DFT results

compound; symmetry; case; theory; remark; result
ordered SrZn2In0.5Al1.5; No. 115; neutral Al_{i} center, 30-atom supercell; HSE06 hybrid DFT; -; density of states within about 0.4 eV of the Fermi level 0.277 states/eV per atom
IrSn; P-3m1; Si substituting for Sn, 1 in 18; r2SCAN meta-GGA; -; density of states within about 0.4 eV of the Fermi level 0.358 states/eV per atom
B2 PdAl; Pm-3m; Pb substituting for Al, 1 in 16; r2SCAN meta-GGA; -; density of states within about 0.4 eV of the Fermi level 0.325 states/eV per atom
CrMn5Fe2; No. 139; neutral Fe_{Mn} center (next to 2 Cr, 4 Fe and 6 Mn), 32-atom supercell; DFT (PBEsol); doubtful; "density of states within about 0.4 eV of the Fermi level 1.178 states/eV per atom; spin polarisation near the Fermi level -14.03 %; net spin moment of the cell 24.92 μB; largest spin moment on one atom 1.937 μB"
2H-niobium disulfide; -; Ni_{Nb} center, substituted fraction x = 1/8; optB88-vdW; doubtful: the cells may differ in a second way, such as a distortion that only some of them made, so their differences needn't come from the stated change; density of states within about 0.4 eV of the Fermi level 0.555 states/eV per atom
IrMoO5; No. 38; Ta_{Ir} center, substituted fraction x = 1/4; HSE06 hybrid DFT; doubtful: the cells may differ in a second way, such as a distortion that only some of them made, so their differences needn't come from the stated change; density of states within about 0.4 eV of the Fermi level 0.177 states/eV per atom
Nb15In; No. 221; -; r2SCAN meta-GGA; -; density of states within about 0.4 eV of the Fermi level 1.050 states/eV per atom
WPd6Zn; No. 123; neutral Pd_{Zn} center, 32-atom supercell; r2SCAN meta-GGA; -; density of states within about 0.4 eV of the Fermi level 0.479 states/eV per atom
Ba2SrMgO; P4/mmm; neutral Ba-on-Mg antisite, 30-atom cell; DFT (PBEsol); -; density of states within about 0.4 eV of the Fermi level 0.832 states/eV per atom
LaRuPd2Al4; No. 166; neutral Al_{La} center, 32-atom supercell; DFT (PBEsol); -; density of states within about 0.4 eV of the Fermi level 0.440 states/eV per atom
Ca5Au2Sn; No. 69; Pt_{Au} center, substituted fraction x = 1/8; HSE06 hybrid DFT; -; density of states within about 0.4 eV of the Fermi level 0.473 states/eV per atom
Hf3TaSe8; No. 164; neutral Ta_{Hf} center (site 2 of 2), 36-atom supercell; HSE06+D3(BJ); -; density of states within about 0.4 eV of the Fermi level 0.269 states/eV per atom